RPBE at r²SCAN's lattice run on diamond cubic Si, interstitial oxygen, q = 0, point group C2 finished: average distance between the defect O and its 2 neighbouring Si atoms in a supercell of 64 lattice sites sampled at a single k-point = 1.636 Å